Simulation summary

With SCAN+rVV10, we obtain for ZrMn2O6 (space group #162) (remark: not the ground state) a maximum local spin moment of 2.697 Bohr magnetons.

Calculations on ZrTiMo2Si2 (space group #99) with r2SCAN (remark: without LO-TO splitting) yield a top zone-centre optical mode of 396 cm^-1.

With AFQMC, we obtain for 3C-germanium carbide a cohesive energy per atom of 5.463 eV/atom.

With PBEsol, we obtain for CaZnSi (space group #12) a polycrystalline longitudinal sound velocity of 5.643 km s⁻¹, a speed of sound (shear waves, polycrystal) of 3.342 km s⁻¹ and a Debye temperature from elastic wave velocities of 412.6 K.